Simulation summary

Crystal & Symmetry & System & Method & Remark & Result \\
\hline
aqueous conversion of [Hf(C2O4)3(H2O)2]²⁻ (square antiprismatic, singlet, ligand bound by 6 carboxyl O) to [Hf(C2O4)3(H2O)]²⁻ (capped octahedral, singlet, ligand bound by 6 carboxyl O) & - & balanced by liquid water; ligand, in any protonation state: oxalate & PBE0-D3(BJ)/SMD//B3LYP-D4 with no outer waters & not checked against measurements & ΔG⦵ at 25 °C 2.9 kJ mol⁻¹ \\
single-layer WSe$_{2}$ with an amorphous HfO$_{2}$ overlayer & - & O atom (bonded to 3 Hf at 1.98 to 2.15 Å; 5.1 Å from the defect's centre; 3.3 Å into the amorphous HfO2 from the interface) at a Se vacancy with added 2 F (charge 0; 1.3 Å into the monolayer WSe2 from the interface) in a stack & HSE06 ΔSCF on HSE06+D3(BJ) geometries & atoms' shifts narrowly missed their lab check; one small model of the interface & O 1s binding energy shift relative to the average inside the defect-free amorphous HfO$_{2}$ -0.03 eV \\
hexagonal lanthana & - & substitutional scandium impurity at the lanthanum site (ScLa), charge -1, spin 1/2, about Cs symmetry, nucleus: La with 7 O at 2.39 to 2.84 Å, 3.75 Å from the atom with the most spin, mean of 2 alike & HSE06 hybrid DFT & hardly checked against measurements for such a metal; the cell is far too small for this state; the orbital term is left out, and may be large; the isotropic part lacks core polarization & ¹³⁹La Fermi contact hyperfine coupling 0.37 MHz; ¹³⁹La dipolar hyperfine term A$_{dip}$ (A∥ = A$_{iso}$ + 2A_dip) 6.07 MHz \\
a shorted capacitor of tetragonal (P4mm) KNbO3 (001) between Pt(001) electrodes & - & 16 cation planes thick, ending in NbO2 below and KO above, fcc Pt strained to fit the film, abrupt single-domain model & r2SCAN+rVV10 & not checked against measurements & minimum principal strain of the electrode matched to the film (tensile positive) 0.9 %; major principal strain imposed on the electrode to fit the film (positive in tension) 0.9 % \\
single Mg adatom on F-terminated Si(111) (one F per surface Si atom) & - & - & transition-state theory on PBEsol with r2SCAN+rVV10's prefactor & the same calculation in r2SCAN+rVV10 missed its lab check on barriers; an idealized termination & k$_{hop}$ per path along the easiest direction (T = 25 °C) 140000 s⁻¹; k$_{hop}$ per path along the easiest direction (T = 100 °C) 4.5e+06 s⁻¹; k$_{hop}$ per path along the easiest direction (T = 250 °C) 2.3e+08 s⁻¹; k$_{hop}$ per path along the easiest direction (T = 400 °C) 2.1e+09 s⁻¹ \\
Ti on S's site in free-standing monolayer 1T-HfS2 & - & - & r2SCAN+rVV10 & the same atoms are lower as another defect; such values missed their lab check & trap level E$_{t}$ − E$_{v}$ (+1/0) 1.38 eV; trap depth E$_{c}$ − E$_{t}$ (+1/0) 0.25 eV; position of the +1/0 defect transition level relative to E$_{vac}$ -5.33 eV \\
reaction MoH2Cp2* → MoH2(Cp)* + (Cp)* on Mo(110) precovered with 4.6 NH per nm² & - & surface cell area 1.75 nm² & harmonic transition-state theory on r2SCAN+rVV10//rev-vdW-DF2 & the same calculation in rev-vdW-DF2 missed its lab check on clean surfaces' barriers; an adsorbate's ring lies on the surface, and has nearly left its metal; may be too fast, as any rise to the separated fragments isn't counted & decadic logarithm of the forward rate coefficient in s⁻¹ at 200 °C 8.6; decadic logarithm of the forward rate coefficient in s⁻¹ at 300 °C 9.4; decadic logarithm of the forward rate coefficient in s⁻¹ at 400 °C 10.0 \\
4H-silicon carbide & - & chlorine–silicon complex (ClC–SiC), 4H polytype, charge +2, Cs symmetry, local vibrational mode: the highest of 2, in a phonon gap & r2SCAN meta-GGA & its lab check passed, but had no case like this & ²⁸Si→³⁰Si isotope shift of the harmonic frequency for the defect's Si atom -11.0 cm⁻¹ \\
H$_{2}$PO$_{4}$⁻-mediated Si–N bond breaking in the Si(NHSiH$_{3}$)$_{2}$(NH$_{2}$)-NH$_{2}$ cluster model of silicon nitride in water & - & plus 3 explicit H2O, etchant conc. 1 M, proceeding associatively & ωB97M-V/SMD//B3LYP-D4 & this method missed its lab check & electronic energy of the pre-reaction complex with respect to the separated reactants -40.9 kJ mol⁻¹; ΔE$_{elec}$ of TS1 (Si-O formation) vs. separated reactants -33.8 kJ mol⁻¹; relative electronic energy of the first intermediate (adduct, separated reactants = 0) -97.6 kJ mol⁻¹; relative electronic energy of the second intermediate (adduct, separated reactants set to zero) -98.9 kJ mol⁻¹; electronic energy of the second saddle point (H transfer) relative to the separated-reactant asymptote -79.9 kJ mol⁻¹; electronic energy of adduct INT3 minus the sum of the electronic energies of the isolated reactants -104.2 kJ mol⁻¹ \\
an extra Ru atom in amorphous WO3 & - & charge 0, mean over cells' lowest sites & HSE06 on r2SCAN geometries & not checked against measurements; a learned potential made the glass; charge or spin leaves the guest in some cells; the glass settled further in some cells & incorporation energy relative to an isolated Ru atom -3.63 eV \\
clean In$_{2}$O$_{3}$(111) surface of the bixbyite phase & - & ligand transfer O* + SOF2 → O-SOF* + F*, which hands F to a top In atom (originally bonded to 5 O), 1.78 nm² surface cell & r2SCAN+rVV10 & not checked against measurements; a ligand has nearly transferred in the adsorbed state & E$_{ads}$ of the reactant prior to reaction (more negative = stronger binding) -1.24 eV \\
AlN (aluminum nitride) & - & scandium–nitrogen complex (Sc$_{\mathrm{Al}}$–N$_{\mathrm{i}}$), most stable geometry for each charge state & HSE06 hybrid DFT & not checked against measurements & relaxation volume of the defect with charge 0 16.1 Å³; strain derivative of the formation energy in charge state 0 under tensile biaxial strain in the (001) plane -420 meV/%; rate of change of the formation energy with uniaxial-stress tensile strain along [100], q = 0, lowest value over orientations -187 meV/%; strain derivative of the defect formation energy for uniaxial stress along [100] (tensile strain positive), charge state 0, maximum over defect orientations -130 meV/% \\
cubic Fe (iron) & Im$\bar{3}$m, no. 229 & [110] tensile deformation with full transverse and shear relaxation & r2SCAN meta-GGA & functionals differ widely for this metal; past the first instability in PBEsol & true stress in tension at 15% strain 25.4 GPa; true stress in tension at 17.5% strain 28.7 GPa; true stress in tension at 20% strain 31.3 GPa; true stress in tension at 22.5% strain 33.3 GPa; true stress in tension at 25% strain 34.7 GPa; true stress in tension at 27.5% strain 35.7 GPa \\
conversion of adsorbed Ir(acac)3 into adsorbed Ir(acac)2 plus adsorbed acac on Ir(211) covered beforehand with 5.5 CH$_{3}$ per nm² & - & 1.82 nm² cell, acac: acetylacetonate & harmonic transition-state theory on RPBE//rev-vdW-DF2 & may be too fast, as any rise to the separated fragments isn't counted; the reactant is unbound in this method, so this means little & decadic logarithm of the forward rate coefficient in s⁻¹ at 200 °C -17.9; decadic logarithm of the forward rate coefficient in s⁻¹ at 300 °C -12.5; decadic logarithm of the forward rate coefficient in s⁻¹ at 400 °C -8.7 \\
gas-phase electron-impact dissociative ionization P(NCO)$_{3}$ + e⁻ → NCO⁺ + P(NCO)$_{2}$ + 2e⁻ & - & - & CCSD(T)//ωB97X-D3(BJ) & not checked against measurements & 0 K thermochemical threshold energy 15.35 eV \\
the reaction CH3N(C)CH2CH(CH3)O* → CH3N(C)CH2C(CH3)O* + H* on Ni(111) & - & - & RPBE//rev-vdW-DF2 & not checked against measurements & surface reaction energy ΔE, each adsorbate in its own cell 0.53 eV \\
HfZrO$_{4}$ (HZO) & Pc, no. 7 & aluminum–yttrium complex (AlHf–YHf), polar orthorhombic phase, Hf and Zr in alternate (001) planes, charge -2, atom: Al with 6 O at 1.90 to 2.05 Å, part of the defect & r2SCAN meta-GGA & - & ground-state Bader charge of Al 2.52 e \\
the aqueous cleavage of the Si-Ge bond of SiH2(GeH3)-GeH3 (a cluster model of SiGe) by OH⁻ & - & 2 further explicit waters, etchant at 1 mol/L, associative path & PBE0-D3(BJ)/SMD//B3LYP-D4 & this method missed its lab check; the change with temperature is unreliable; ωB97M-V's barriers for Ge and SiGe are far above those from measured etch rates & log10 k (Eyring, per bond, k in s⁻¹, 80 °C, 1 M etchant) 4.8 \\
interstitial H in amorphous In-Mg-O with an In/Mg atomic ratio of 5/1 & - & mean over 6 sites with 3 In around the hydroxyl's O, Fermi level at the conduction band minimum, against ½H2 & HSE06 hybrid DFT & a learned potential made the glass; not checked against measurements & defect formation energy, q = +1 -1.02 eV \\
H_i near the interface between amorphous Al$_{2}$O$_{3}$ and β-Ga$_{2}$O$_{3}$($\bar{2}$01) & - & site in a-Al$_{2}$O$_{3}$ at 4.2 Å from interface no. 2, bound to 1 O in the +1 state and to 2 Al in the -1 state & r2SCAN meta-GGA & one site in one model; one charge is only metastable; the same calculation in HSE06 missed its lab check & ε(+1/0) above the β-Ga$_{2}$O$_{3}$ valence band maximum 5.39 eV \\
cubic InAl$_{3}$As$_{4}$ & P$\bar{4}$3m, no. 215 & substitutional scandium impurity at the indium site (ScIn), chemically ordered alloy & HSE06 hybrid DFT & - & shortest Sc–As separation, defect charge 0 2.60 Å; distance of the Sc atom from the lattice site, charge 0 0.01 Å \\
ZrSiO4 & I41/amd & vacancy of O next to a vacancy of O, charge -3, spin 1/2, about C1 symmetry, nucleus: O with 1 Si at 1.70 Å and 2 Zr at 2.10 to 2.20 Å, 3.8 Å from the atom with the most spin & HSE06 hybrid DFT & - & oxygen-17 hyperfine interaction tensor eigenvalue closest to zero -12.0 MHz; intermediate-magnitude principal value of the ¹⁷O hyperfine tensor -12.2 MHz; ¹⁷O principal hyperfine coupling constant (largest in magnitude) -17.4 MHz; core spin-polarisation contribution to A$_{iso}$(¹⁷O) 0.98 MHz \\
bare GaN(10$\bar{1}$0) surface & - & Cl atom (bonded to Ta) of intact adsorbed TaCl5, coverage 1.01 × 10¹⁴ cm⁻² & r2SCAN ΔSCF on r2SCAN+rVV10 geometries & not checked against measurements; partly dissociated, with a bond stretched by over 18% & ΔBE Cl 2p3/2 vs. gaseous TaCl$_{5}$ reference averaged over 5 Cl atoms bonded to Ta -2.68 eV; ΔE$_{IS}$(Cl 2p3/2) relative to Cl bonded to Ta in gaseous TaCl$_{5}$, averaged over 5 such Cl atoms -1.25 eV; final-state part of the Cl 2p3/2 XPS binding-energy shift relative to Cl bonded to Ta in isolated TaCl$_{5}$, mean over 5 such atoms -1.43 eV \\
P vacancy (V_P) near the heterojunction of pseudomorphic In$_{0.5}$Ga$_{0.5}$P with GaAs(001) & - & 3.5 Å from interface 1 on the In$_{0.5}$Ga$_{0.5}$P side, at a site with 2 Ga and 2 In nearest neighbours & HSE06 hybrid DFT & one site in one model; one charge is only metastable; includes a wider rearrangement of the stack; not converged with the cell's size; this method missed its lab check & defect transition level (-1/-3) above E$_{V}$ of GaAs 1.35 eV; trap depth below the GaAs conduction band edge, -1/-3 transition -0.10 eV; defect transition level (-1/-3) above E$_{V}$ of In$_{0.5}$Ga$_{0.5}$P 1.70 eV; trap depth below the In$_{0.5}$Ga$_{0.5}$P conduction band edge, -1/-3 transition 0.06 eV; defect transition level (-2/-3) above E$_{V}$ of GaAs 1.32 eV; trap depth below the GaAs conduction band edge, -2/-3 transition -0.08 eV \\
monoclinic hafnia & - & tin–lithium complex (Sn$_{\mathrm{Hf}}$–Li$_{\mathrm{i}}$), most stable geometry for each charge state & DD-r2SCAN & not checked against measurements & lowest principal value of the force dipole tensor at defect charge q = -1, Fermi level at the top of the valence band (positive when it dilates the crystal) 20.9 eV; intermediate principal value of the elastic dipole tensor (positive = expansive) for charge state -1, Fermi level at the VBM 23.6 eV; most positive principal value of the elastic dipole tensor for charge state -1, Fermi level pinned at the VBM (positive for an expansive defect) 25.1 eV \\
single Mo adatom on Ta(110) with 0.25 ML Mn substituted into the top layer & - & - & DFT (PBEsol) & the clean slab's structure differs between functionals; the added element's arrangement is assumed & shortest adatom–Ta bond length at the saddle point of the hop with the lowest activation energy 2.37 Å; elevation above the unadsorbed surface's outermost atom at the activated state of the easiest hop 1.80 Å; Bader partial charge at the lowest-barrier hop's transition state -0.33 e; magnitude of the Hirshfeld atomic spin population N↑ − N↓ of the adatom at the easiest hop's saddle point 0.26 Bohr magnetons \\
cyclic surface species cyclo[CCCCHCH] on the mixed silicon/titanium-terminated Ti$_{5}$Si$_{3}$(0001) face & - & - & rev-vdW-DF2 & the program warned about an electronic state & minimum bond length from adsorbed-species carbon to surface titanium 2.08 Å; minimum bond length from adsorbed-species carbon to surface silicon 2.03 Å; longest C–C bond in the adsorbed species 1.45 Å; d_C–H of the adsorbed species 1.09 Å \\
cleavage of SiH$_{3}$CH$_{3}$* into SiH$_{2}$CH$_{3}$* and H* on the (111) face of Ni/Si-terminated NiSi predosed with 1.9 Me-amd per square nanometre & - & 1.54 nm² cell, Me-amd: N,N'-dimethylacetamidinate & rev-vdW-DF2 & the search may have missed a lower arrangement of the layer & Si-H bond length in the transition state (breaking bond) 1.59 Å; rigid-slab imaginary frequency at the first-order saddle point, given as a positive number 109 cm⁻¹; net QTAIM charge on the adsorbate in the transition state -0.08 e; ZPE(TS) − ZPE(reactant state) -0.02 eV \\
a-InGaO (In:Ga = 1:5) & - & Ga atom (bonded to 4 O; to 5 O without the defect; 1.95 Å from the defect) at an O vacancy (charge 0; the missing O was bonded to 4 Ga; nearest metals Ga at 1.5 Å, Ga at 2.0 Å, Ga at 2.3 Å, Ga at 2.4 Å and Ga at 3.3 Å) & r2SCAN meta-GGA & such values missed their lab check; a learned potential made the glass & ⁷¹Ga C_Q 13.6 MHz; electric-field-gradient (EFG) asymmetry η 0.62 \\
a-InZnO (In:Zn = 2:1) & - & In atom (bonded to 6 O at 2.17 to 2.42 Å), pristine structure from quench run 7 & LAK on r2SCAN geometries & such values missed their lab check, which had only other elements; a learned potential made the glass & C_Q (e²qQ/h) of ¹¹⁵In -152 MHz \\
cyclo[CH$_{2}$CH$_{2}$CH$_{2}$CHCH]* → cyclo[CH$_{2}$CH$_{2}$CHCHCH]* + H* on the Si-terminated ZrSi$_{2}$(021) surface (axes c < a < b) & - & - & harmonic transition-state theory on rev-vdW-DF2 & this method missed its lab check on barriers & decadic logarithm of the forward rate coefficient in s⁻¹ at 200 °C 3.1; decadic logarithm of the forward rate coefficient in s⁻¹ at 300 °C 4.9; decadic logarithm of the forward rate coefficient in s⁻¹ at 400 °C 6.2; log10 k$_{b}$ (s⁻¹ per site, unit coverages) at 300 °C 3.9; common logarithm of the reaction probability per molecule striking the surface from the gas at 300 °C -2.0 \\
the transition state of the gas-phase ligand exchange Nb(N(CH3)2)5 + BH3 → NbH(N(CH3)2)4 + BH2N(CH3)2 & - & singlet path, step 2 of 2 & ωB97X-D3(BJ) & - & B-N internuclear distance for the bond formed in going from reactants to products 1.43 Å; MBO of the B–N bond that forms in the reaction 1.24 \\